Calculated properties

[DFT (r2SCAN)] α-Al2O3 in R-3c, Y on Al's site next to interstitial H, charge +1, C1 symmetry, atom: the defect's H, with 1 O as neighbours: single-atom spring constant k_max along the stiffest direction with all other atoms clamped = 37.1 eV/Å², on-site force constant along the intermediate principal axis (all other atoms fixed) = 5.46 eV/Å², minimum principal value of the onsite force-constant tensor Φ_ii (all other atoms clamped) = 2.25 eV/Å², H − D isotopic difference in harmonic zero-point vibrational energy (ZPVE) = 91 meV
[PBE0-D3(BJ) on r2SCAN+rVV10 geometries] organosilicate glass (SiCOH) with one methyl group to three Si (modelled as Si30C10O55H30), reaction Si-O + NH3 → Si-NH2 + H-O of one molecule with one Si-O bond, at one 1.61 Å bond picked as typical, with the attacked Si bonded to 4 O, and the leaving O to 2 Si at an angle of 132° to the bond (remark: not checked against measurements; the glass is a bond-switching model): E(pre-reaction complex) − E(empty glass) − E(free molecule) = -0.32 eV
[r2SCAN+rVV10] trisilylamine adsorbed on amorphous SiO2 with 4.1 OH per nm², coverage 0.69 per nm², intact (remark: one small patch, and a learned potential made the glass; the surface is metastable, as it has a lower form): adsorbate net charge from Bader analysis = 0.06 e, VL shift upon adsorption = 0.04 eV
[HSE06 on r2SCAN geometries] amorphous Ga-Zn-O with Ga:Zn = 5:1, O atom (bonded to 3 Ga; 2.83 Å from the defect) at an O vacancy holding one H (charge -1; as H on metal; the missing O was bonded to 3 Ga; nearest metals Ga at 1.6 Å, Ga at 1.8 Å, Ga at 2.1 Å, Ga at 3.4 Å and Ga at 3.4 Å) (remark: such values missed their lab check; a learned potential made the glass; metals trap two of the electrons, and in HSE06 such forms are almost never as stable as charge +1): oxygen-17 quadrupolar coupling C_Q = 5.36 MHz
[harmonic transition-state theory on RPBE//rev-vdW-DF2] CH3CH2CH3(a) → CH3CH2CH2(a) + H(a) on the Mo(321) facet (remark: the reactant is unbound in this method, so this means little): log10(k_1/s⁻¹), forward step, T = 200 °C = 7.4, log10(k_1/s⁻¹), forward step, T = 300 °C = 8.3, log10(k_1/s⁻¹), forward step, T = 400 °C = 9.0
[ωB97M-V//ωB97X-D3(BJ)] gas-phase dissociative ionization e⁻ + SiEtF3 → SiF3 + C2H5⁺ + 2 e⁻ (remark: not checked against measurements): thermochemical threshold at 0 K = 12.23 eV
[DFT (r2SCAN)] amorphous In-Ga-Zn oxide (In:Ga:Zn = 1:1:4), hydroxyl's H at interstitial H (charge -1; with two electrons trapped on metals) (remark: such values missed their lab check, which had only other elements; a learned potential made the glass; most sites may ionize in a larger cell; some sites aren't minima in HSE06; some sites include a lasting rearrangement of the glass; most sites are probably less stable than at charge +1): avg. absolute ²H QCC (C_Q, 16 sites) = 0.243 MHz, min abs(C_Q) for ²H over 16 sites = 0.156 MHz, highest absolute value of C_Q(²H) across 16 sites = 0.295 MHz, 1σ scatter of absolute ²H C_Q values over 16 sites = 0.046 MHz
[r2SCAN-D4//ωB97X-D3(BJ)] product complex of the gas-phase protolysis Ir(acac)(CO)2 + N2H4 → Ir(NH2NH)(CO)2 + Hacac, singlet; Hacac: acetylacetone (enol), acac: acetylacetonate (remark: not checked against measurements): H(298 K) − ΣH(free reactants, 298 K) = 29.2 kJ/mol
[DD-PBE0] N_O in amorphous In-Ga-Zn-O (In:Ga:Zn = 2:2:1), former O site (4 × In, originally 2.10, 2.11, 2.16, 2.65 Å), E_F at CB edge, vs. 1/2 N2 and 1/2 O2 (remark: a learned potential made the glass; not checked against measurements, and a related check on crystals missed; one site in one model): E^f (q = +1) = 6.09 eV, E^f (q = -1) = 3.04 eV
[r2SCAN+rVV10] a-HfO2 with a surface OH coverage of 6.7 per nm², reaction O-H* + Ru(EtCp)2 → O-Ru(EtCp)* + EtCpH (Ru(EtCp)2 = bis(ethylcyclopentadienyl)ruthenium) at a full inhibitor layer of acetic acid (bound by AcOH + OH* → C2H3O2* + H2O; 6.7 per nm²), less one molecule per cell,, supercell area of 1.19 nm² (remark: a surface atom is drawn up, over an unknown barrier; an unconfirmed saddle; one patch of a glass that a learned potential made): Bader net atomic charge of the reacting O at the saddle point = -1.20 e, Bader net atomic charge of the reacting H at the saddle point = 0.38 e, Bader net atomic charge of the reacting Ru at the saddle point = 0.82 e, Bader net atomic charge of the reacting C at the saddle point = -0.17 e
[RPBE ΔSCF on r2SCAN+rVV10 geometries] Rh(111) (clean surface), C atom (in C4H13NSi2; bonded to 3 H and Si; one of 4 alike) of reacted SiMe3(NHSiMe3) (split into C4H13NSi2 (on Rh) and 2 × CH3 (on Rh)), θ = 1.01 nm⁻² (remark: its lab check passed, but had no case like this; other products may be lower; the hole is probably overscreened in this small cell): C 1s BE (vs. E_F, one-point calibration to experiment) = 284.29 eV
[DFT (PBEsol)] zinc-blende GaAs, Au_Ga, charge state -2 (remark: from a small supercell, whose images affect the defect strongly): shortest Au–As distance around Au (×4) = 2.47 Å, radial force constant k_r between Au and each of its 4 nearest As neighbours = 5.7 eV/Å²
[r2SCAN-D4//ωB97X-D3(BJ)] gas-phase ion-pair formation e⁻ + La(iPr-fmd) → La⁺ + iPr-fmd⁻ + e⁻, iPr-fmd: N,N'-diisopropylformamidinato (remark: not checked against measurements; a ground state's spin is unsure; an atom's spin-orbit lowering may be too small): thermochemical threshold at 0 K = 7.59 eV
[optB88-vdW//rev-vdW-DF2] dissociation of Al(N(CH3)2)Cl2* into AlCl2* and N(CH3)2* on Al-terminated RuAl(100) (remark: this method puts whole depositions too far uphill): ΔE_rxn (species adsorbed separately) = 1.18 eV
[HSE06 (partly with r2SCAN force constants) + T-matrix] c-BN, Si_N, charge state +2, 3 unpaired electrons (remark: not checked against measurements; the defect's scattering is probably a little low; a weak resonance can come from the cell's size; leaves out scattering by the defect's spin or reorientation; from a small supercell, whose images affect the defect strongly): phonon-scattering resonance frequency f_res = 9.6 THz
[DFT (r2SCAN)] amorphous Ga-Zn-O with Ga:Zn = 1:1, Zn atom (neighbours O at 1.97, 1.99, 1.99 and 2.04 Å; nearest metal Ga at 2.77 Å; 5.29 Å from the defect) at an O vacancy (charge +1; the missing O was bonded to 2 Ga and 1 Zn; nearest metals Ga at 1.5 Å, Ga at 2.0 Å, Zn at 2.1 Å, Ga at 3.3 Å and Ga at 3.4 Å) (remark: not checked against measurements; a learned potential made the glass; the isotropic part lacks core polarization; this form is never the stable one in HSE06): isotropic part of the ⁶⁷Zn hyperfine interaction = 12.4 MHz, smallest-magnitude ⁶⁷Zn A-tensor principal component = 11.8 MHz, principal value of A(⁶⁷Zn) with the second-largest magnitude = 11.9 MHz, largest-magnitude principal value of the ⁶⁷Zn hyperfine tensor = 13.4 MHz
[transition-state theory with Eckart tunneling on PW6B95-D3(BJ)//ωB97X-D3(BJ)] the gas-phase abstraction TaBr5 + H → TaBr4 + HBr (remark: not checked against measurements; strong spin-orbit coupling is left out): common logarithm of the high-pressure limiting rate coefficient in cm³ molecule⁻¹ s⁻¹ at 100 °C = -10.6, common logarithm of the high-pressure limiting rate coefficient in cm³ molecule⁻¹ s⁻¹ at 200 °C = -10.4, common logarithm of the high-pressure limiting rate coefficient in cm³ molecule⁻¹ s⁻¹ at 300 °C = -10.3, common logarithm of the high-pressure limiting rate coefficient in cm³ molecule⁻¹ s⁻¹ at 400 °C = -10.2
[rev-vdW-DF2//r2SCAN+rVV10] clean Si0.5Ge0.5(001)-2×1, strained to the lattice of Si (−2.0%), reaction P (adatom) + Si (top layer) → P (top layer) + Si (adatom) (an adatom's exchange into the top layer), 2.36 nm² cell (remark: not checked against measurements; one random arrangement of the alloy): ΔE‡ = 0.86 eV, reverse reaction barrier = 0.86 eV, overall activation energy, largest rise from any state to a later one = 0.86 eV
[r2SCAN+rVV10] substrate-free film of 8 cation planes cut parallel to (100) from a halite-type MgO crystal (Fm-3m), relaxed in-plane lattice parameters, as-cut surface areas, clean surfaces (remark: this method missed its lab check): deviation of the cation interplanar spacing d_1,2 from its bulk value (planes indexed from the surface, averaged over the two film surfaces) = -0.4 %, deviation of the cation interplanar spacing d_2,3 from its bulk value (planes indexed from the surface, averaged over the two film surfaces) = 0.8 %, deviation of the cation interplanar spacing d_3,4 from its bulk value (planes indexed from the surface, averaged over the two film surfaces) = 0.5 %, deviation of the cation interplanar spacing d_4,5 from its bulk value (planes indexed from the surface, averaged over the two film surfaces) = 0.6 %
[CCSD(T)//ωB97X-D3(BJ)] gas-phase dissociative electron attachment e⁻ + SnH3Ph → SnH2Ph⁻ + H (remark: not checked against measurements): thermochemical threshold at 0 K = 1.15 eV
[optB88-vdW//r2SCAN+rVV10] amorphous Si3N4 with 4.3 NH2 and 4.3 NH per nm², reaction Ru(tmm)(CO)3 → Ru(tmm)(CO)2* + CO (Ru(tmm)(CO)3 = tricarbonyl(trimethylenemethane)ruthenium) at a full inhibitor layer of HCOOH (bound by HCOOH + NH2* → CHO2* + NH3; 4.3 per nm²), less one molecule per cell,, 1.16 nm² cell (remark: not checked against measurements; its edge-sharing tetrahedra may be unusually reactive; one patch of a glass that a learned potential made; the slab has a lower form): final-state energy with products adsorbed, relative to reactants at infinite separation = 0.36 eV
[a collision-limit estimate on PBE0-D3(BJ)] gas-phase reaction ZnMeEt → ZnMe + Et (remark: not checked against measurements): log10 of an upper bound on the high-pressure rate constant in s⁻¹ at 200 °C = -11.0, log10 of an upper bound on the high-pressure rate constant in s⁻¹ at 300 °C = -5.9, log10 of an upper bound on the high-pressure rate constant in s⁻¹ at 400 °C = -2.2
[optB88-vdW on rev-vdW-DF2 geometries] unfunctionalized TiN(100), ordered monolayer of the phosphonic acid C10H6F17O3P (R-PO(OH)2 → RPO3* + H2, R = 1H,1H,2H,2H-perfluorodecyl), 3.2 molecules/nm², 2 per cell (remark: not checked against measurements; noisy by about 0.05 eV): work function of the bare surface = 3.19 eV
[scalar-relativistic r2SCAN] isolated neutral H–Se atom pair, zero of energy at infinitely separated atoms, lowest electronic state obtained (remark: not checked against measurements): energy relative to the separated atoms at R = 0.6 Å = 47.10 eV, energy relative to the separated atoms at R = 0.7 Å = 26.84 eV, energy relative to the separated atoms at R = 0.8 Å = 14.40 eV, energy relative to the separated atoms at R = 0.9 Å = 6.768 eV, energy relative to the separated atoms at R = 1 Å = 2.131 eV, energy relative to the separated atoms at R = 1.1 Å = -0.625 eV
[RPA@r2SCAN on r2SCAN+rVV10 geometries] GaN, layered hexagonal structure, planar layers (constrained), under no external stress (remark: not checked against measurements): energy relative to the wurtzite phase = 488.3 meV per formula unit
[hybrid DFT (HSE06)] rhombohedral LaAlO3 in R-3c, vacancy of La next to interstitial H, in its lowest form at each charge (remark: rough, as the host's stress is far from linear; not checked against measurements): minimum eigenvalue of the elastic dipole tensor P(q = -2), electron chemical potential at the VBM (positive for a defect that expands the host) = -6.3 eV, elastic dipole tensor, middle principal component, q = -2, E_F at VBM, positive if the defect expands the lattice = 2.3 eV, largest principal value of the elastic dipole tensor in charge state -2 with the Fermi level at the VBM (positive for lattice expansion) = 6.7 eV
[transition-state theory on r2SCAN+rVV10] bare W(110) slab, tricarbonyl(cycloheptatriene)molybdenum adsorbed on a full inhibitor layer of trimethoxy(propyl)silane (bound by Si(nPr)(OMe)3 → SiC5H13O2* + CH2O* + ½ H2; 2.0 per nm²), less one molecule per cell,, supercell area of 1.48 nm² (remark: not checked against measurements; the adsorbed molecule has taken so much charge that it has all but reacted; the reference layer relaxed to a lower form; with estimated vibrations): E_a(molecular desorption, 250 °C) in the Arrhenius rate law = 5.88 eV, log10 of the prefactor of molecular desorption in s⁻¹ at 250 °C = 21.6, log10 of the first-order rate constant for molecular desorption in s⁻¹ at 150 °C = -48.4, log10 of the first-order rate constant for molecular desorption in s⁻¹ at 250 °C = -35.0, log10 of the first-order rate constant for molecular desorption in s⁻¹ at 350 °C = -25.9
[r2SCAN+rVV10] HfSiO4 in non-crystalline form, reaction Hf-O + H2O → Hf-OH + H-O of one molecule with one Hf-O bond, pre-reactive complex, one site selected for low E_TS: d(Hf–O) = 2.1 Å, CN(attacked Hf) = 5 O, CN(leaving O) = 3 Hf, angles to the bond 97° and 108° (remark: a learned potential made the glass): Bader charge on Hf at the site of attack = 2.66 e, Bader charge of the leaving oxygen = -1.28 e, Bader effective charge of the O atom originating from the molecule = -1.32 e, atoms-in-molecules (AIM) net charge of the transferred hydrogen = 0.68 e
[HSE06+rVV10 on r2SCAN+rVV10 geometries] one Nb atom on suspended single-layer 1H-MoS2 with a vacancy cluster of one Mo plus its six nearest-neighbour S atoms (remark: not checked against measurements; the empty opening is metastable; leaving the opening costs more): trans-sheet penetration energy barrier measured from the as-landed position = 0.44 eV
[B2GP-PLYP-D3(BJ)//ωB97X-D3(BJ)] gaseous Mo(PMe3), name: (trimethylphosphine)molybdenum (remark: not checked against measurements; a ground state's spin is unsure): IE_v = 4.91 eV, adiabatic ionization energy = 4.81 eV
[ωB97M-V//ωB97X-D3(BJ)] gas-phase dissociation HfCl3(Me-amd) → HfCl3 + Me-amd, Me-amd: N,N'-dimethylacetamidinato (remark: not checked against measurements): bond dissociation energy D_0 = 5.20 eV
[transition-state theory on RPBE] isolated Mo adatom on Co(0001) with 25% Ta in the top layer (remark: not checked against measurements; the added element's arrangement is assumed; the prefactor is assumed, and may be tenfold off): k_ex per path, adatom ↔ surface atom (T = 25 °C) = 2.9e-14 s⁻¹, k_ex per path, adatom ↔ surface atom (T = 100 °C) = 5.7e-09 s⁻¹, k_ex per path, adatom ↔ surface atom (T = 250 °C) = 0.0063 s⁻¹, k_ex per path, adatom ↔ surface atom (T = 400 °C) = 14 s⁻¹